First-principles data

formula; symmetry; system; functional; remark; result; expt.
ordered Hf0.5Zr0.5O2; Pmmn; (010)-oriented surface, 3.6 Å thick film; PBEsol; -; specific surface energy 0.99 J m⁻²; -
FeSbAs; Pmn21; (100)-oriented surface, 7.5 Å thick film; LDA; doubtful: it includes the strain energy of another functional's geometry; specific surface energy 1.49 J m⁻²; -
3R-WS2; R3m; sheet, 2 layers; LDA; doubtful; electron affinity 4.16 eV; -
CsCl-type SiCo; Pm-3m; -; r2SCAN; doubtful; "N(E) within ~0.4 eV of EF 0.289 states/eV per atom; spin polarization near the Fermi level -33.52 %"; -
AlInPAs; Pm; -; PBEsol; -; cell volume per atom 24.0 Å³/atom; -
ordered PbS0.6Se0.4; R-3m; (11-20)-oriented surface, 8.5 Å thick film; LDA; -; E_vac − E_VBM 4.84 eV; -
MnVC2; P-6m2; (11-20)-oriented surface, 6.7 Å thick film; PBEsol; doubtful; work function 4.34 eV; -
HfTa2C3; P-3m1; -; SevenNet-0 (machine-learned potential); -; K0 293 GPa; -
monoclinic hafnium oxide; P21/c; (001)-oriented surface, 7.8 Å thick film; r2SCAN; doubtful: the cells may differ in a second way, such as a distortion that only some of them made, so their differences needn't come from the stated change; calculated electronic band gap 4.75 eV; bulk HfO2 (monoclinic, P21/c): band gap 5.8 eV
PtPdS4; P2/m; 2D form, layer count 1; LDA; -; electron affinity 5.10 eV; -
SnPtS4; C2/m; -; vdW-DF; -; K0 32 GPa; -
molybdenum ditelluride; P21/m; 2D form, layer count 2; r2SCAN+D3(BJ); doubtful: the average over energy may be far from the value at the Fermi level itself, and can even change the other way; N(E) within ~0.2 eV of EF 0.198 states/eV per atom; -
PtMoSe3Te; P3m1; Te_Pt×, 24-atom cell, μi = μi(pure element); LDA; doubtful: it includes the strain energy of another functional's geometry; ΔEf 0.35 eV; -
Ga2Al2SiO8; C2/m; -; PBEsol; -; "unit cell dimension a 12.00 Å; lattice parameter b 2.894 Å; unit-cell parameter c 9.187 Å"; -
MoGeSi; Pnma; Ge_Mo×, periodic cell with 24 atoms; PBEsol; -; N(E) within ~0.4 eV of EF 0.269 states/eV per atom; -
Fe2CuNi; P4/mmm; (110)-oriented surface, 3.6 Å thick film; EAM (force field); -; specific surface energy 1.62 J m⁻²; -